Ni2PtS6 (C2/m) was studied in r²SCAN and r²SCAN+rVV10, where its ε_∞ equals 18.0, its ionic part of the relative permittivity equals 1.08, its refractive index (RI) equals 4.25, its Δn equals 1.568, its R (below E_g) equals 0.383 and its electronic polarisability equals 33.0 Å³ per formula unit.